Simulation summary

| Compound | Space group | Theory | Bulk modulus [GPa] |
|---|---|---|---|
| Ta2Sb | P4/nmm | r2SCAN+D4 | 65 |
| rhombohedral RbCrO2 | R-3m, no. 166 | r²SCAN | 126 |
| hexagonal CsHf8Sb4Te8 | P-6m2, no. 187 | r2SCAN+rVV10 | 21 |
| monoclinic InVTe2O8 | P2_1/c, no. 14 | r2SCAN+rVV10 | 51 |
| hexagonal KTiW3Si8N16 | P-6m2, no. 187 | r²SCAN | 101 |
| cubic Al12Si | Im-3, no. 204 | r²SCAN | 80 |
| NaO2 | Pnma | r²SCAN | 35 |
| monoclinic LiMnO2 | P2_1/c, no. 14 | r2SCAN+U | 122 |
| rhombohedral Ba2Ta15O32 | R-3, no. 148 | r²SCAN | 146 |
| rhombohedral BaThS2 | R-3m, no. 166 | r²SCAN | 75 |
| monoclinic Y17MnGa5HfO36 | Cm, no. 8 | r²SCAN | 153 |
| monoclinic CuCdAlTe3 | Cm, no. 8 | r2SCAN+rVV10 | 52 |
| trigonal Ta3In2C2 | P-3m1, no. 164 | r²SCAN | 170 |
| cubic LiFe7Co16Sn7P | F-43m, no. 216 | r²SCAN | 179 |
| monoclinic ordered Ca2Ge0.5Si0.5 | P2_1/m, no. 11 | r²SCAN | 39 |
| orthorhombic ordered NiGe0.5Si0.5 | Pmn2_1, no. 31 | r²SCAN | 164 |
| ReB2-type WB2 | - | r²SCAN | 323 |
| orthorhombic Al8O7Cl8 | Cmm2, no. 35 | r2SCAN+rVV10 | 51 |
| orthorhombic TaRuTe4 | Pmn2_1, no. 31 | r²SCAN | 27 |
| Ti3O4 | C2/m | r2SCAN+U | 153 |
| trigonal LaInTi2Sb2O12 | P312, no. 149 | r²SCAN | 158 |
| ZrZn3Al2 | P4/mmm | r²SCAN | 102 |
| La2BiTaO7 | Cmcm | r2SCAN+rVV10 | 151 |
| Sr4O3 | Pm-3m | r2SCAN+rVV10 | 68 |
| BaCu2O2 | I41/amd | r²SCAN | 76 |
| NaReO3 | Pm-3m | GGA-PBEsol | 231 |
| trigonal Si3AsH6 | P-3, no. 147 | r²SCAN | 3 |
| cubic WRu2Zn | Fm-3m, no. 225 | GGA-PBEsol | 286 |
| orthorhombic Co6GeB2 | Immm, no. 71 | r²SCAN | 225 |
| La11Cr4ThN20 | P4 | GGA-PBEsol | 135 |
| orthorhombic RbBr3 | Pnma, no. 62 | r2SCAN+rVV10 | 14 |
| cubic NbCoSi | F-43m, no. 216 | r²SCAN | 207 |